Simulation summary

## orthorhombic Ho₂TiO₅
DFT-HSE06 results
remark: 4f levels left out
calculated minimum vertical gap between the valence and conduction bands: 5.29 eV

## ZrSb (zirconium antimonide) (Cmcm)
DFT-r2SCAN results
atomic volume: 24 Å^3/atom

## K-Pt-Al compound KPt₃Al₂ (P6/mmm)
DFT-r2SCAN results
magnetic moment per atom: 0.0 Bohr magnetons per atom

## Cs2PbSe2 (Ibam)
r²SCAN+rVV10 results
theoretical density: 4.94 g/cm³
formation energy ΔEcp relative to the most competing phases: 48 meV per atom
cohesion energy: 3.07 eV/atom

## Pb₂BeTeO₆ (Fm-3m)
DFT-HSE06 results
calculated band gap: 2.6 eV

## AlSiP3 (Pnma)
Boltzmann equation in r²SCAN results
directionally averaged lattice contribution to the thermal conductivity at 300 K (DFT, r2SCAN): 11.35 W m-1 K-1

## CaRe₂O₈ (calcium rhenium oxide) (P-3m1)
DFT-HSE06 results
atomic volume: 21 Å^3/atom

## Pb₂HfTiO₆ (lead hafnium titanium oxide) (P4mm)
DFT-r2SCAN results
remark: or more
heaviest principal electron mass: 50 m_e